DFT results

## Bi2Se3O10 (C2/c, no. 15), substitutional As on the Se site (AsSe) (3-fold site), 1-in-6 replacement
TASK results
net magnetic moment of the simulation cell (spin only): 0.997 μB
largest local spin magnetic moment μ_spin: 0.280 μB

## Zn3Be2SSe4 (100) surface (I-4m2, no. 119), thickness t = 3.8 Å
PBEsol results
ionization potential: 5.51 eV

## monoclinic Y2O3 (001) surface (C2/m, no. 12), thickness t = 22.5 Å
PBEsol results
EA: 1.50 eV
experiment: Y2O3 (Ia-3): electron affinity = 1.84 eV

## CaC2N2S2 (C2/c)
r2SCAN results
bulk modulus K: 33 GPa